According to PBEsol, PtMnO<sub>2</sub> in R-3m has a total magnetic moment per atom of 0.48 μB/atom.